DFT results

With DFT-r2SCAN, we obtain for Zr₂CrIr (Cmmm) a volume of 17.6 Å³ per atom.

With DFT-r2SCAN, we obtain for SrPbFeTaO₆ (F-43m) (remark: not the ground state) a volume of 12.7 Å³ per atom.

Calculations on Sr₂TeI₂ (P-3m1) (+1% isotropic strain within the (0001) plane) with r2SCAN+rVV10 yield a volume of 42.6 Å³ per atom.

Calculations on K₂CaZnSTe₂ (Cm) with DFT-PBEsol yield a volume of 32.4 Å³ per atom.